At the DFT-r2SCAN level, Y2AuGa2 (space group C2/m) shows a real part of the dielectric function at 633 nm of -3.6 and an ε_2 at 633 nm of 15. According to DFT-r2SCAN, Ga7Sn6 (space group R-3m, #166) has a real part of the dielectric function at 633 nm of -45 and an ε_2 at 633 nm of 27. At the DFT-r2SCAN level, YSc2Mg6 (space group P6/mmm, #191) shows a real part of the dielectric function at 633 nm of -11 and an ε_2 at 633 nm of 14. At the DFT-r2SCAN level, Ag8Ga2Al3 (space group C2/m, #12) shows a real part of the dielectric function at 633 nm of -11 and an ε_2 at 633 nm of 26.